Simulation summary

Formula; Space group; System; Theory; Remark; Result
the aqueous equilibrium [SiF(OH)4]⁻ + HF ⇌ [SiF2(OH)3]⁻ + H2O; -; -; ωB97M-V/C-PCM//B3LYP-D4 with no outer waters; not checked against measurements, and ωB97M-V/SMD's mean absolute error on binding constants is 8.1 log units; logarithmic equilibrium constant log K at 25 °C 11.5
rearranged form of bare β-Si3N4(0001), after replacing 1.3 N per nm² by 3 F each; -; reaction N(surface) + 3/2 F2(g) → 3 F(surface) + 1/2 N2(g), 1.50 nm² cell; HSE06//r2SCAN+rVV10; "not checked against measurements; a rebuilt layer, which a real surface needn't reach; its edge-sharing tetrahedra may be unusually reactive"; average reaction energy from zero to this coverage -16.22 eV
hexagonal HfRhSn; P-62c, #190; after r2SCAN structural relaxation; DFT (PBEsol); -; Fermi velocity averaged over the Fermi surface 2.62 ×10⁵ m/s
bare MgO(100) surface; -; C atom (bonded to 3 H and Al, and to Mg of the surface) of intact adsorbed AlMe3, θ = 0.71 nm⁻²; HSE06 ΔSCF on r2SCAN+rVV10 geometries; its lab check passed, but had no case like this; C 1s core ionization energy (relative to the vacuum level of the surface with no adsorbate, calibrated using one experimental peak) 287.74 eV
Ge4Se3S; P-1; interstitial B, an ordered alloy; r2SCAN+rVV10 with HSE06 band edges; a lower state may be missing; "(+1/-1) defect level above the top of the valence band 0.82 eV; (+1/-1) defect level below the bottom of the conduction band 0.63 eV"
IrAl; Pm-3m; interstitial O, most stable site, O next to 2 Al and 2 Ir, O taken from O2 gas; RPBE on rescaled r2SCAN geometries; "not checked against measurements; the real crystal is probably full of vacancies, unlike this ideal one"; "energy of solution ΔE_sol (ZPE not included) 1.17 eV; dissolution energy with r2SCAN zero-point correction 1.23 eV"
OH-terminated α-Al2O3(0001) with 15.3 bridging OH nm⁻²; -; "band of the O-C stretch of CH3 bonded to O (mixed with the rock of CH3 bonded to O; the higher in wavenumber of 2 such; one mode per cell) at the reacting site after the step O-H* + Hf(OMe)4 → O-Hf(OMe)3* + MeOH, simulation cell of 1.4 nm²"; r2SCAN+rVV10; the product may have lower forms; "average length of the bonds undergoing the stretching vibration 1.389 Å; interatomic force constant along the bond axis, from the Cartesian Hessian 23.9 eV/Å²; contribution of the assigned motion to the band 48 %"
tetragonal (P42/nmc) HfO2; -; clamped to the polar phase's (011) plane at +3% biaxial strain, in its own lowest orientation; r2SCAN meta-GGA; "not checked against measurements; the tetragonal cell is distorted, and is tetragonal only on average"; calculated electronic band gap 4.70 eV
the gas-phase ligand exchange Pt(acac)2 + BH3 → PtH(acac) + BH2OC(CH3)(CHC(CH3)(O)); -; acac: acetylacetonate; transition-state theory with Eckart tunneling on ωB97M-V//ωB97X-D3(BJ); "not checked against measurements; the pair may be trapped as a complex"; "log₁₀ reaction probability per collision (100 °C, high-pressure limit) -8.2; log₁₀ reaction probability per collision (200 °C, high-pressure limit) -7.4; log₁₀ reaction probability per collision (300 °C, high-pressure limit) -6.8; log₁₀ reaction probability per collision (400 °C, high-pressure limit) -6.4"
gas-phase reaction SiH2I2 + H2O → SiH2I(OH) + HI; -; -; transition-state theory on ωB97M(2)//PBE0-D3(BJ); "not checked against measurements; the barrier from the reactants' complex may be much higher"; "log10 of the rate per molecule in s⁻¹ at a co-reactant partial pressure of 100 Pa and 200 °C -2.9; log10 of the rate per molecule in s⁻¹ at a co-reactant partial pressure of 100 Pa and 300 °C -2.0; log10 of the rate per molecule in s⁻¹ at a co-reactant partial pressure of 100 Pa and 400 °C -1.3"
single Ti adatom on bare TiN(111), ending in Ti; -; no reaction with the surface; RPBE; "the same calculation in r2SCAN+rVV10 missed its lab check; the program warned about an electronic state; the slab's magnetism may be an artefact"; adatom binding energy Eb, free-atom reference (positive = bound) 4.20 eV
atomic Mo adsorbed on Mo(110) precovered with 8.0 O per nm²; -; 1.12 nm² cell; rev-vdW-DF2; this method missed its lab check on clean surfaces; "formation energy relative to Mo(s) 1.86 eV; change in adsorbate binding energy from the clean surface (positive = weakened, negative = strengthened) 0.74 eV"